Computed values

Crystal  Symmetry  System  Method  Remark  Result
c-BN  -  Be(B)-C(N) associate, in its lowest form at each charge  DFT-HSE06  the pair may not be bound; not checked against measurements  E(−/2−) - E_VBM 3.28 eV; pressure coefficient of the (-1/-2) charge transition level with respect to the valence band edge 4 meV/GPa; d[EC − ε(-1/-2)]/dP 0 meV/GPa
one F guest atom on free-standing monolayer 1H-WSe2 with a top-and-bottom pair of V_Se (closest possible)  -  -  RPBE-D3(0) on r2SCAN+rVV10 geometries  r2SCAN+rVV10 missed the one such barrier measured; bonds of the sheet break open; only between two bound sites, not for getting free; leaving the opening costs more; partly strain, at r2SCAN+rVV10's lattice constant  permeation barrier across the sheet relative to the landing site 2.19 eV
TaF* → Ta* + F* elementary step on the (110) facet of Al3Ta (Al termination, 9.3 C/nm² precoverage)  -  1.4 nm² cell  optB88-vdW//rev-vdW-DF2  the same calculation in rev-vdW-DF2 missed its lab check on clean surfaces' barriers; the surface itself rearranges; the layer rearranges into a lower form than its reference; an adsorbed state may be short-lived; the layer has a lower arrangement that the search missed; the barrier may be too high, as the path starts above the reactants' lowest state; the saddle has no imaginary mode on a rigid slab; counts from the reactant's rearranged layer; the top may be too high, as its layer is in a higher form than the reactant's; the search may have missed a lower arrangement of the layer; may include a further rebuilding of the surface; the barrier may be too low, as DFT didn't follow the whole path  energy barrier for the surface reaction from the adsorbed initial state 1.61 eV
reconstruction of the clean β-phase Si3N4 (0001) face, with 4.0 N removed per nm² and 3 Br put in place of each  -  reaction N(surface) + 3/2 Br2(g) → 3 Br(surface) + 1/2 N2(g), 1.50 nm² cell  HSE06//r2SCAN+rVV10  not checked against measurements; a rebuilt layer, which a real surface needn't reach; its edge-sharing tetrahedra may be unusually reactive  avg. reaction energy, zero to current coverage -3.19 eV
unpassivated, adsorbate-free Ge(001) surface, 2×1  -  neutral Pb atom on Ge's site, 1.28 nm² cell  rev-vdW-DF2//r2SCAN+rVV10  r2SCAN+rVV10 missed its lab check; includes a rearrangement of the surface  E_seg, 9th → 3rd layer, under a dimer row (negative if favorable) -0.30 eV; segregation energy to the 4th atomic layer from the 9th, under a dimer row (negative = energetically favored) -0.10 eV
amorphous indium zinc oxide with an atomic In:Zn ratio of 2:1  -  Zn atom (bonded to 4 O; 3.60 Å from the defect) at an O vacancy (charge 0; the missing O was bonded to 3 In; nearest metals In at 1.6 Å, In at 2.0 Å, In at 2.1 Å, Zn at 3.6 Å and Zn at 3.6 Å)  HSE06 on r2SCAN geometries  such values missed their lab check; a learned potential made the glass; the sign means little, as η is near 1  ⁶⁷Zn C_Q 11.4 MHz
the reaction CH3CHCH2* → CH3CHCH* + H* on Si-terminated Mo5Si3(110)  -  -  r2SCAN+rVV10//rev-vdW-DF2  the same calculation in rev-vdW-DF2 missed its lab check  energy barrier for the surface reaction from the adsorbed initial state 0.77 eV; energy of the activated complex relative to the reactant in the gas phase -0.78 eV
hydroxylated monoclinic ZrO2(-111) surface (4.5 bridging OH/nm²)  -  surface O atom (bonded to 3 Zr, and to Hf of the adsorbate; 0.9 Å below the adsorbate-free surface's top heavy atom) beside intact adsorbed HfF4, coverage 0.75 per nm²  r2SCAN ΔSCF on r2SCAN+rVV10 geometries  its lab check passed, but had no case like this; a bond of the surface opens  binding energy Eb of the oxygen 1s level with respect to the vacuum level of the surface without adsorbates (calibrated to one measured line) 534.85 eV; O 1s chemical shift referenced to the substrate's own O 1s line 0.19 eV; initial-state contribution to the O 1s core-level shift relative to the substrate peak 0.01 eV; O 1s final-state shift vs. the substrate line 0.18 eV
gaseous SbMe2(NHtBu)  -  name: (tert-butylamido)dimethylantimony  binary-encounter-Bethe (BEB) theory on G0W0 levels//ωB97X-D3(BJ)  not checked against measurements  incident electron energy at maximum ionization cross section 68 eV
LaAlO3 glass  -  reaction Al-O + NH3 → Al-NH2 + H-O of one molecule with one Al-O bond, at one 1.81 Å bond picked as typical, with the attacked Al bonded to 4 O, and the leaving O to 2 Al and 2 La at angles of 94°, 97° and 158° to the bond, with the molecule beside it, before it reacts  r2SCAN+rVV10  a learned potential made the glass; other bonds change too  Bader charge on the attacked Al atom 2.46 e; Bader charge q(O) of the leaving atom -1.61 e; AIM charge on the nitrogen atom from the reactant molecule -1.43 e; QTAIM charge of the transferred H atom 0.45 e
amorphous indium gallium oxide with an atomic In:Ga ratio of 1:5  -  O atom (bonded to 1 In and 2 Ga; 3.75 Å from the defect) at an O vacancy holding one H (charge +1; as H on metal; the missing O was bonded to 1 In and 2 Ga; nearest metals Ga at 1.6 Å, Ga at 2.0 Å, In at 2.5 Å, Ga at 3.3 Å and Ga at 3.6 Å)  LAK on r2SCAN geometries  such values missed their lab check; a learned potential made the glass  ¹⁷O quadrupolar coupling constant C_Q 5.33 MHz
cubic Y2O3  Ia-3  Ge(Y)-V(O) associate, in its lowest form at each charge  DFT-r2SCAN  not checked against measurements  V_rel (q = -1, EF = VBM) 2.2 Å^3; ΔV_rel (q = -1, EF = EC) -2.1 Å^3; (dE_f/dε_∥)_min over orientations, (001) biaxial strain, tension positive, q = -1, EF = E_VBM -34 meV/%; max. slope of formation energy vs. (001) biaxial tensile strain across orientational variants of the defect, q = -1, EF = VBM -13 meV/%; strain derivative of the defect formation energy for uniaxial stress along [110] (tensile strain positive), charge state -1, EF at the VBM, minimum over defect orientations -54 meV/%; maximum strain derivative of the defect formation energy over orientations, uniaxial tension along [110], charge state -1, Fermi level at the VBM 43 meV/%
SiO2(0001) (α-quartz) with 9.7 geminal silanols/nm², post-modified with 4.2 HCl/nm²  -  recoil ejection of HCl from the surface, kick along the outward normal to the group HCl as a whole, which has no covalent bonds to the surface and whose H lies 0.93 Å below the highest atom, 1.44 nm² cell at 0 K  r2SCAN molecular dynamics  not checked against measurements; may be off, as the trajectory didn't conserve energy well  estimated final outward KE of escaped HCl following a recoil of 0.381 eV 0.02 eV
wurtzite AlN with Ca on 8.33% of the cation sites and Hf on 8.33% of the cation sites  -  (0001) film at -3% biaxial strain, one quasi-random Al40Ca4Hf4N48 cell, uniform polarization reversal through the layered hexagonal structure  r2SCAN+rVV10  -  volume per cation site at the transition state 20.56 Å^3; c/a ratio at the saddle point 1.583; calculated Eg (at the transition state) 2.9 eV
2H-WSe2 (P63/mmc) with S on 6.25% of the Se sites (2.0×10²¹ cm⁻³)  -  bulk layered crystal, periodic array of neutral dopants, at the undoped r2SCAN+rVV10 lattice, no spin-orbit coupling  HSE06 on r2SCAN+rVV10 geometries  not checked against measurements  cell volume times rms matrix element of the dopant potential between conduction states separated by 1.10 Å⁻¹ and lying 0.03 eV from the band edge 3 eV Å³
Lu-doped antipolar orthorhombic Pbca HfO2 with 6.25% Lu on the cation sites and 1.56% charge-compensating O vacancies on the O sites  -  clamped to the polar phase's (111) plane at 0% biaxial strain, in its own lowest orientation, one quasi-random Hf30Lu2O63 cell  r2SCAN+rVV10  not checked against measurements  minimum pseudocubic lattice parameter 5.008 angstrom; length of the middle pseudocubic axis 5.076 angstrom; longest cell edge in the pseudocubic setting 5.228 angstrom
bare Ge(100), with buckled dimers (p(2×2))  -  C atom (bonded to 3 H and N; one of 6 alike) of intact adsorbed ZrCp(NMe2)3, coverage 0.78 per nm²  r2SCAN ΔSCF on r2SCAN+rVV10 geometries  its lab check passed, but had no case like this  binding energy Eb of the carbon 1s level with respect to the vacuum level of the surface without adsorbates (calibrated to one measured line) 290.82 eV
monoclinic HfO2  P21/c  Si(Hf)-W(Hf) associate, net spin 1 μB at charge +3 and 0 μB at charge +2  HISS  the same atoms are lower as another defect; the host itself traps this carrier about as well; this method missed its lab check  E(3+/2+) - E_VBM 0.65 eV; E_CBM - E(3+/2+) 5.93 eV
reaction Mo(C6H6)2* → Mo(cyclo[CCHCHCHCHCH])(C6H6)* + H* on Si-terminated Mo3Si(110)  -  -  harmonic transition-state theory on rev-vdW-DF2  this method missed its lab check on barriers; the barrier may be too low, as DFT didn't follow the whole path  log10 of the reaction probability per incident gas molecule at 300 °C -0.9
ZrSi2  Cmcm  Ru dissolved, rich limits set by the pure elements or spontaneous vacancies, ignoring other compounds  RPBE on r2SCAN geometries  not checked against measurements  equilibrium Ea for interstitial diffusion from the ground-state site, Zr-rich 3.43 eV; equilibrium Ea for interstitial diffusion from the ground-state site, Si-rich 3.43 eV
metal-insulator-metal stack of monoclinic (010) ZrO2 with (001) TiN electrodes and an additional oxygen dose of 5.5 × 10¹⁴ atoms/cm²  -  Ti atom (bonded to 5 N at 2.07 to 2.16 Å; 2.2 Å from the defect's centre; 4.3 Å into the electrode from the electrode's other outer plane) at an N vacancy (4.3 Å into the electrode from the electrode's outer plane) in a stack  r2SCAN ΔSCF  atoms' shifts narrowly missed their lab check; one small model of the interface  Fermi-level-referenced Ti 2p3/2 binding energy (calibrated with one measured line) 454.80 eV; Ti 2p BE shift vs. the mean BE inside the defect-free electrode -0.24 eV
W diffusion along the (10-11)[1-210] symmetric tilt grain boundary in hcp Ru  -  -  DFT-PBEsol  the same calculation in r2SCAN missed its lab check  segregation energy referenced to the solute's lowest-energy site in bulk Ru (negative values favor segregation) -0.24 eV
reactant complex of the gas-phase oxidative addition Ru(PhEt) + PH3 → RuH(PhEt)(PH2)  -  triplet; PhEt: ethylbenzene  ωB97X-D3(BJ) (ωB97X-V for some structures)  -  entropy minus the summed entropies of the isolated reactants, all at 1 bar and 298 K -146.5 J/(mol K)
bare WC(0001), ending in W  -  ordered monolayer of the carboxylic acid C13H26O2 (R-COOH → RCOO* + ½ H2, R = dodecyl), 3.9 molecules per nm², 2 per cell  BEEF-vdW on rev-vdW-DF2 geometries  not checked against measurements  work function Φ of the uncoated substrate 5.11 eV
molecular O2 interstitial defect in amorphous InGaO (In/Ga = 3/1)  -  Fermi level at the conduction band minimum, against O2 gas  DFT-r2SCAN  a learned potential made the glass; not checked against measurements, and a related check on crystals missed; without dispersion  standard deviation of the defect formation energy over void-adjacent sites (q = 0) 0.22 eV; standard deviation of the defect formation energy over void-adjacent sites (q = -1) 0.25 eV; standard deviation of the defect formation energy over void-adjacent sites (q = -2) 0.19 eV
gas-phase oxygen transfer Ir(hfac)(CO) + N2O → IrO(hfac)(CO) + N2  -  hfac: hexafluoroacetylacetonate  PBE0-D3(BJ)//ωB97X-D3(BJ)  the same calculation in ωB97M-V missed its lab check on activation energies; strong spin-orbit coupling is left out; a far lower saddle may exist  ΔH‡(298 K) relative to separated reactants on the triplet surface 82.7 kJ mol⁻¹
WSi2  I4/mmm  unsupported (110) film with a thickness of 2.95 nm, made, 13 atomic layers  RPBE on rescaled r2SCAN geometries  this method missed its lab check on elements' work functions  workfunction ϕ 4.16 eV
clean (111) surface of Cu2O following HCl adsorption to a coverage of 0.8 molecules/nm²  -  1.24 nm² cell  r2SCAN+rVV10  a rebuilt layer, which a real surface needn't reach; from a provisional projection; its electronic state is in doubt  ICOHP(Cl-Cu), mean for added Cl bonded to 2 Cu -2.36 eV; ICOBI_avg (Cl–Cu) for added Cl with 2 Cl–Cu bonds 0.35
dissociation of adsorbed Al(CH3)3 to adsorbed Al(CH3)2 and CH3 on the Mo(321) surface with (CH3)3CN preadsorbed at a coverage of 3.0 nm⁻²  -  1.67 nm² cell  harmonic transition-state theory on r2SCAN+rVV10//rev-vdW-DF2  the same calculation in rev-vdW-DF2 missed its lab check on clean surfaces' barriers; the layer has a lower arrangement that the search missed; the layer rearranges into a higher form than its reference, and a lower one may exist; the search may have missed a lower arrangement of the layer; may be too fast, as any rise to the separated fragments isn't counted  log10 of the reactive sticking coefficient at 300 °C, neglecting site blocking by the layer 0.0
4H-SiC:Be (P63mc, [Be] = 1.3×10²¹ cm⁻³, 2.78% of C sites)  -  periodic array of neutral dopants, site beside 4 Si (quasi-cubic), at the undoped r2SCAN lattice, site symmetry 3m, no spin-orbit coupling  LAK on r2SCAN geometries  not checked against measurements; another form is close in energy, and other methods may prefer it  CBM shift upon doping, with host-core alignment 0.119 eV; remaining spectral weight at the bottom of the conduction band 95 %; percentage contribution of beryllium to the conduction band minimum (CBM) 0.9 %; spin splitting at the bottom of the conduction band (E_minority − E_majority) 0.054 eV
InP  -  C(P)-V(P) associate, charge +1, spin 1/2, about Cs symmetry, nucleus: In with 4 P at 2.55 to 2.59 Å, 4.11 Å from the atom with the most spin, mean of 2 alike  PBEsol on HSE06 geometries  this charge is never the stable one  net spin within the atom's Voronoi cell 0.009 electrons
non-crystalline In–Ga–Zn oxide with [In]:[Ga]:[Zn] = 1:4:1  -  O atom (bonded to 1 In and 2 Ga; 1.86 Å from the defect) at interstitial H (charge +1; as a hydroxyl; nearest metals Ga at 2.4 Å, Ga at 2.4 Å, Ga at 2.7 Å, In at 3.1 Å and Ga at 3.1 Å)  DFT-r2SCAN  not checked against measurements; a learned potential made the glass; without the cell's charged background, about 0.2 eV higher per unit of positive charge; with the core hole its sign may differ  initial-state contribution to the O 1s binding energy shift from the average over O atoms in the defect-free film 0.50 eV; O 1s binding energy shift without final-state effects, relative to the same atom in the absence of the defect 0.42 eV